Task: estimate the PET-OMat-S (machine-learned potential) result for Pd3Ni [P4/nmm] (remark: without LO-TO splitting).
Answer: maximum zone-center phonon frequency (no LO-TO splitting) 250 cm-1

Task: estimate the PET-MAD-S 1.6 (machine-learned potential) result for AgLuTeSe [P2/m].
Answer: G_Hill 19.22 GPa, modulus of elasticity (Hill average) 51.19 GPa, VRH Poisson's ratio 0.332, longitudinal wave velocity of the polycrystalline aggregate 3.123 km/s, transverse sound velocity v_t of the polycrystalline aggregate 1.566 km/s and Debye temperature from elastic constants 176.7 K